DFT results

FeRb₃Cl₅ [I422] by r²SCAN+U+rVV10 => calculated smallest direct band-gap energy E_g,dir 2.97 eV
AgNa₂Cl₃ [I4/mmm] by DFT-r2SCAN => bulk modulus B 34 GPa
CoRbGe₂O₆ [Cmcm] by DFT-HSE06 => calculated smallest direct band-gap energy E_g,dir 5.01 eV
TcMnBa₂O₆ [P6̄m2] by r²SCAN+U => enthalpy of formation -2.51 eV atom⁻¹
Cs2MnVF6 [P-6m2] by r²SCAN+U => volume 17.1 A^3/atom
Ti2AgAl [I4/mmm] by isotropic Eliashberg theory in PBEsol => T_c (isotropic Migdal–Eliashberg) 2.5 K
SnCdSr₂ [Fm3̄m] by DFT-r2SCAN => magnetic moment per atom 0.00 Bohr magnetons per atom
Rb₄OBr₂ [I4/mmm] by derived from G₀W₀@HSE06 => G₀W₀ quasiparticle gap opening relative to HSE06 1.27 eV
Cs2CuF6 [Fm-3m] by DFT-PBE => magnetic moment per atom 0.11 Bohr magnetons per atom
TiMnLiI₆ [P312] by r²SCAN+U+rVV10 => density 4.85 g cm⁻³, E_hull (compound itself excluded from the hull) 36 meV per atom
Ni₅SrGe₂Si [Cmcm] by DFT-r2SCAN => enthalpy of formation -0.47 eV atom⁻¹
FeBa₂SbO₆ [Cmmm] by PBE+U => density 6.57 g cm⁻³
CrFe₂ZnO₆ [R3] by r²SCAN+U => volume 10.0 A^3/atom
Ni₃MnN [Pm3̄m] by DFT-r2SCAN => enthalpy of formation -0.14 eV atom⁻¹
Os₄YB₄ [P4₂/n], no spin by DFT-PBE => enthalpy of formation -0.38 eV atom⁻¹
CuMn₂CsAs₂ [P4/nmm] by r²SCAN+rVV10 => enthalpy of formation -0.43 eV atom⁻¹